Simulation summary

compound; system; method; remark; result
the reaction MoOF4* → MoF4* + O* on Mo(110) precovered with 14.3 Al per nm²; 1.12 nm² cell; harmonic transition-state theory on rev-vdW-DF2; "this method missed its lab check on clean surfaces' barriers; the barrier may be far too high, as the path may not begin at the reactant's lowest pose; the barrier may be far too high, as the top wasn't joined to the reactant; no saddle, as the path falls straight to the products; may be too fast, as any rise to the separated fragments isn't counted"; reactive sticking coefficient at 300 °C (log10) 0.0
the reaction CH3OH* → CH3O* + H* on Rh(111) precovered with 1.9 (EtCp) per nm²; 1.57 nm² cell; harmonic transition-state theory on RPBE//rev-vdW-DF2; any barrier to entering the layer is left out; common logarithm of the reaction probability per surface collision from the gas phase at 300 °C, layer blocking not included -12.2
reaction Ru(C2H5)Cp(CO)2* → Ru(cyclo[CCHCHCHCH])(C2H5)(CO)2* + H* on Ru(10-15) precovered with 8.9 O per nm²; 1.69 nm² cell; harmonic transition-state theory on RPBE//rev-vdW-DF2; "the layer has a lower arrangement that the search missed; the layer rearranges into a higher form than its reference, and a lower one may exist; the search may have missed a lower arrangement of the layer; may be too fast, as any rise to the separated fragments isn't counted"; common logarithm of the reaction probability per surface collision from the gas phase at 300 °C, layer blocking not included -12.3
reaction Ir(cod)(Cp)* → Ir(cod)* + (Cp)* on Ir(211) precovered with 7.7 NH per nm²; 1.82 nm² cell, cod: 1,5-cyclooctadiene; harmonic transition-state theory on optB88-vdW//rev-vdW-DF2; "the same calculation in rev-vdW-DF2 missed its lab check on clean surfaces' barriers; a lower path may have been missed; DFT didn't follow the whole path; may be too fast, as any rise to the separated fragments isn't counted"; common logarithm of the reaction probability per surface collision from the gas phase at 300 °C, layer blocking not included -11.6